Calculated properties

crystal & space group & system & method & remark & result & experimental value \\
\hline
CdSO₄ & #63 & - & HSE06@PBE & - & theoretical band gap 5.19 eV & - \\
L12 Pd₃Sn(111) slab & #221 & film thickness 4.7 Å & PET-MAD-S 1.6 (machine-learned potential) & - & surface energy 1.26 J/m2 & - \\
2H-MoTe2 & P63/mmc & sheet, 1 layer & LDA & - & ionization energy 5.14 eV & MoTe2 (P63/mmc): ionisation energy = 4.9 eV ((0001) face, photoemission) \\
ordered W₀.₂₅Mo₀.₇₅ & #166 & neutral molybdenum-site vacancy, 32-atom supercell & GGA-PBEsol & - & density of states within about 0.4 eV of the Fermi level 0.581 states/eV per atom & - \\
cobalt nickel silicide Co₃NiSi₈ & #65 & neutral silicon-site vacancy (next to 3 Co and 1 Ni), 24-atom supercell & GGA-PBE & - & density of states within about 0.4 eV of the Fermi level 0.369 states/eV per atom & - \\
LiNiP₂O₇ & #5 & neutral phosphorus-site vacancy, 33-atom supercell & r²SCAN & - & density of states within about 0.4 eV of the Fermi level 0.209 states/eV per atom; spin polarisation near the Fermi level -21.52 %; net spin moment of the cell 3.905 μB; largest spin moment on one atom 1.603 μB & - \\
ordered In₀.₅Ga₀.₅As & #156 & neutral indium antisite on the gallium site, vs. pure elements, 36 atoms/cell & LDA & doubtful: it includes the strain energy of another functional's geometry & formation energy 0.06 eV & - \\
PtInAl & F-43m & - & GGA-PBE & - & lattice constant a 6.233 Å; density 9.242 g/cm³; mean distance to the nearest neighbour 2.699 Å; shortest distance between two atoms 2.699 Å & - \\
Mg₂Cu₃Zn intermetallic & #166 & - & PBE+D3(BJ) & doubtful: the average over energy may be far from the value at the Fermi level itself, and can even change the other way & density of states within about 0.4 eV of the Fermi level 0.390 states/eV per atom & - \\
Pd & Fm-3m & neutral Pd vacancy, 27-atom cell & LDA & doubtful & density of states within about 0.4 eV of the Fermi level 1.522 states/eV per atom & - \\
SiO₂(110) slab & #82 & film thickness 18.8 Å & r²SCAN & - & ionization energy 8.45 eV & SiO2 (amorphous): ionisation energy = 9.4 eV \\
pyrite-type PtP₂(001) slab & - & film thickness 11.4 Å & HSE06@PBE & doubtful: the step to a band edge, which was taken from another method's bands, may not hold here & theoretical smallest direct gap 0.392 eV & - \\
Si-II(001) slab & - & film thickness 4.6 Å & revPBE & doubtful: it includes the strain energy of another functional's geometry & surface energy 0.87 J/m2 & Si (Fd-3m): surface energy = 1.23 J/m² ({111} implied) \\
vanadium tungsten nitride VWN₂ & #187 & (112̄0) surface, film thickness 5.7 Å & PET-MAD-S 1.6 (machine-learned potential) & - & surface energy 2.86 J/m2 & - \\
manganese boride MnB₂ & #191 & neutral manganese-site vacancy, 24-atom supercell & revTPSS & - & density of states within about 0.4 eV of the Fermi level 0.284 states/eV per atom; spin polarisation near the Fermi level 19.14 %; net spin moment of the cell 3.663 μB; largest spin moment on one atom 2.407 μB & - \\
K₃NaTeSO₈ & #156 & - & HSE03 & doubtful: it includes the strain energy of another functional's geometry & energy of mixing from K3NaS2O8 and K3NaTe2O8 in the P-3m1 structure 19.68 meV/atom & - \\
ordered Al₀.₁₂₅In₀.₂₅Ga₀.₆₂₅As & #8 & - & LDA & - & formation energy -0.30 eV/atom & - \\
FeB-type TiSi & Pnma & (010) surface, 3.6 Å film & PW91 & - & work function 4.08 eV & - \\
CrOCl & - & selenium atom occupying a chlorine lattice site in a sheet, 25% Se substitution & PBE+U & doubtful & ionization energy 5.99 eV & - \\
cadmium zinc oxide CdZn₅O₆ & #156 & nitrogen atom occupying an oxygen lattice site (site 4 of 6), 1 of 18 replaced & GGA-PBE & doubtful & substitution energy 4.47 eV & - \\
calcium copper fluoride CaCuF₄ & #140 & neutral hydrogen in an interstitial position, 24-atom supercell & GGA-PBE & - & net spin moment of the cell 3 μB; largest spin moment on one atom 0.657 μB & - \\
tantalum niobium phosphide Ta₂NbP₃ & #38 & (010) surface, film thickness 6.6 Å & GGA-PBEsol & doubtful: the cells may differ in a second way, such as a distortion that only some of them made, so their differences needn't come from the stated change & mean distance to the nearest neighbour 2.498 Å; distance between the film's outermost nuclei 6.104 Å; shortest distance between two atoms 2.460 Å & - \\
1T-PtSSe & - & nanosheet, 1L & rev-vdW-DF2 & - & cleavage energy 0.43 J/m2 & - \\
ordered ZnSi₀.₂₅Ge₀.₇₅N₂ & #1 & - & LDA & - & hole mass (harmonic mean over directions) 1.167 m_e & - \\